First-principles data

Formula & Space group & Case & Method & Plasma energy ħω_p calculated with r2SCAN, including any SOC shift [eV] \\
\hline
SrLa$_{4}$Te$_{5}$ & I4/mmm & - & the bands' velocities (r2SCAN, with PBEsol's spin-orbit correction) & 4.01 \\
Y$_{3}$CBi & Cmmm & - & the bands' velocities (r2SCAN, with PBEsol's spin-orbit correction) & 2.69 \\
Hf$_{2}$Zr$_{2}$N$_{3}$ & C2/m & - & the bands' velocities (r2SCAN, with PBEsol's spin-orbit correction) & 4.06 \\
Zr$_{6}$NiBi$_{2}$ & P-62m & - & the bands' velocities (r2SCAN, with PBEsol's spin-orbit correction) & 3.02 \\
TaVW & Imma & - & the bands' velocities (r2SCAN, with PBEsol's spin-orbit correction) & 4.21 \\
Sc3PbC & Pm-3m & - & the bands' velocities (r2SCAN, with PBEsol's spin-orbit correction) & 2.92 \\
Zr$_{2}$PtSi$_{2}$ & C2/m & spin-orbit: if heavy & the bands' velocities (r2SCAN, with PBEsol's spin-orbit correction) & 2.75 \\
BaPt2 & Fd-3m & - & the bands' velocities (r2SCAN, with PBEsol's spin-orbit correction) & 3.17 \\
B2 LiHg & - & - & the bands' velocities (r2SCAN, with PBEsol's spin-orbit correction) & 8.13 \\
Sr$_{3}$Ta$_{4}$O$_{12}$ & Im-3 & - & the bands' velocities (r2SCAN, with PBEsol's spin-orbit correction) & 3.67 \\
Sc4TaRu5 & R-3m & spin-orbit: if heavy & the bands' velocities (r2SCAN, with PBEsol's spin-orbit correction) & 5.58 \\
HfNi$_{2}$B$_{2}$ & I4/mmm & - & the bands' velocities (r2SCAN, with PBEsol's spin-orbit correction) & 4.83 \\
TlSc$_{4}$S$_{3}$ & P6$_{3}$/mmc & - & the bands' velocities (r2SCAN, with PBEsol's spin-orbit correction) & 2.89 \\
Ta$_{2}$Ge & Pnma & - & the bands' velocities (r2SCAN, with PBEsol's spin-orbit correction) & 2.53 \\
CaPtIn & Pnma & - & the bands' velocities (r2SCAN, with PBEsol's spin-orbit correction) & 3.96 \\
Sn$_{2}$Te$_{3}$ & R-3m & - & the bands' velocities (r2SCAN, with PBEsol's spin-orbit correction) & 3.36 \\
ZrTa$_{3}$C$_{4}$ & R-3m & spin-orbit: if heavy & the bands' velocities (r2SCAN, with PBEsol's spin-orbit correction) & 6.21 \\
Sc$_{4}$Bi$_{3}$Se & P-6m2 & spin-orbit: if heavy & the bands' velocities (r2SCAN, with PBEsol's spin-orbit correction) & 2.34 \\
half-Heusler MgPdSb & F-43m & - & the bands' velocities (r2SCAN, with PBEsol's spin-orbit correction) & 6.05 \\
W$_{2}$NiB$_{2}$ & Immm & - & the bands' velocities (r2SCAN, with PBEsol's spin-orbit correction) & 2.38 \\
Y$_{2}$ZnTe & Cmcm & - & the bands' velocities (r2SCAN, with PBEsol's spin-orbit correction) & 2.91 \\
NaPt$_{3}$Be$_{2}$ & P4/mmm & spin-orbit: if heavy & the bands' velocities (r2SCAN, with PBEsol's spin-orbit correction) & 6.34 \\
SrAuIn$_{3}$ & I4mm & - & the bands' velocities (r2SCAN, with PBEsol's spin-orbit correction) & 5.45 \\
TaW7 & P4/mmm & - & the bands' velocities (r2SCAN, with PBEsol's spin-orbit correction) & 5.82 \\
Ca$_{2}$NiRhSn$_{2}$ & Pmc2$_{1}$ & - & the bands' velocities (r2SCAN, with PBEsol's spin-orbit correction) & 3.08 \\
Sc$_{3}$MgIr$_{2}$ & P-3m1 & spin-orbit: if heavy & the bands' velocities (r2SCAN, with PBEsol's spin-orbit correction) & 3.25 \\
SrMg$_{2}$Au$_{4}$ & I4/mmm & - & the bands' velocities (r2SCAN, with PBEsol's spin-orbit correction) & 4.72 \\
Hf$_{6}$ON$_{2}$ & P-31m & - & the bands' velocities (r2SCAN, with PBEsol's spin-orbit correction) & 2.33 \\
ZrPt$_{8}$ & I4/mmm & - & the bands' velocities (r2SCAN, with PBEsol's spin-orbit correction) & 4.65 \\
C49 HfSi2 & Cmcm & - & the bands' velocities (r2SCAN, with PBEsol's spin-orbit correction) & 3.85 \\
Hf4CN3 & R-3m & - & the bands' velocities (r2SCAN, with PBEsol's spin-orbit correction) & 7.35 \\
Th2C & R-3m & - & the bands' velocities (r2SCAN, with PBEsol's spin-orbit correction) & 4.31 \\